Calculated properties

formula & symmetry & method & result \\
\hline
AuIBr$_{3}$ & P1 & r²SCAN+rVV10 & Fermi-level density of states g(E$_{F}$) in the presence of SOC 0.12 per eV per atom \\
ZrTi$_{4}$Ir$_{5}$ & P4/mmm & r2SCAN & Fermi-level density of states g(E$_{F}$) in the presence of SOC 0.72 per eV per atom; SOC-corrected cohesive energy 6.54 eV per atom \\
Ca$_{8}$Pt$_{2}$Au$_{3}$ & Cmmm & r2SCAN & Fermi-level density of states g(E$_{F}$) in the presence of SOC 0.45 per eV per atom \\
Ta$_{12}$P$_{7}$ & P$\bar{6}$ & r2SCAN & Fermi-level density of states g(E$_{F}$) in the presence of SOC 0.30 per eV per atom; SOC-corrected cohesive energy 6.81 eV per atom \\
β-thorium diarsenide & - & r2SCAN & Fermi-level density of states g(E$_{F}$) in the presence of SOC 0.30 per eV per atom \\
Ni$_{2}$NbSb & P6$_{3}$/mmc & r2SCAN & Fermi-level density of states g(E$_{F}$) in the presence of SOC 0.24 per eV per atom \\
La5PtTe4 & I4/mmm & r²SCAN+rVV10 & Fermi-level density of states g(E$_{F}$) in the presence of SOC 0.70 per eV per atom \\
Sc$_{2}$IrCu & P4/mmm & r2SCAN & Fermi-level density of states g(E$_{F}$) in the presence of SOC 0.48 per eV per atom; SOC-corrected cohesive energy 5.27 eV per atom \\
W$_{2}$CrMn$_{3}$ & R$\bar{3}$m & r2SCAN & Fermi-level density of states g(E$_{F}$) in the presence of SOC 0.89 per eV per atom; SOC-corrected cohesive energy 4.57 eV per atom \\
ZrPd$_{3}$Au$_{3}$ & P6$_{3}$/m & r2SCAN & Fermi-level density of states g(E$_{F}$) in the presence of SOC 0.41 per eV per atom \\
BaLaAu$_{10}$ & Pmmm & r2SCAN & Fermi-level density of states g(E$_{F}$) in the presence of SOC 0.45 per eV per atom \\
SnV$_{4}$Se$_{8}$ & C2/m & r2SCAN & Fermi-level density of states g(E$_{F}$) in the presence of SOC 0.20 per eV per atom \\